With HSE06, we obtain for monoclinic C6H6F4N4O8 in P21/c, #14 a calculated band gap of 5.88 eV.